Computed values

crystal	space group	case	theory	work function [eV]
orthorhombic VMoAs₂	Pmc2₁	(0 0 1) facet, terminated by As over V	r2SCAN	5.18
Bi3SeS3	P21/m	(100) surface, ending in Bi over 2 S	r2SCAN+rVV10	4.41
AuCu3-type YIn₃	Pm3̄m	(1 0 0) facet, terminated by 2 In over YIn	r2SCAN	4.21
hexagonal UCr₆P₄	P6̄m2	(112̄0) facet, terminated by P over 2 Cr	r2SCAN	3.95
TbPt2Sn	P63/mmc	(10-10) surface, ending in TbPt2 over TbPt2	r2SCAN	3.66
rhombohedral Sr₃Cr₂O₈	R3̄m	(101̄1) facet, terminated by Sr over O	r2SCAN	3.35
cubic ordered AlSb₀.₇₅As₀.₂₅	P4̄3m	(2 1 0) facet, terminated by a half-occupied layer of Al over 2 Sb	r2SCAN+rVV10	4.61
CsCl-type zirconium cobalt	-	(1 0 0) facet, terminated by a half-occupied layer of Zr over Co	r2SCAN	3.16
tetragonal Mg₂ZnIn	P4/mmm	(0 0 1) facet, terminated by a half-occupied layer of In over Mg	r2SCAN	4.14
monoclinic VWP₄	Cm	(2 0 1̄) facet, terminated by P over P and W	r2SCAN	5.45
orthorhombic LaAgIn₂	Cmcm	(0 0 1) facet, terminated by LaAg over In	r2SCAN	2.66
orthorhombic La₂Ni₂Zn	Immm	(1 0 1) facet, terminated by a half-occupied layer of Zn over La	r2SCAN	2.61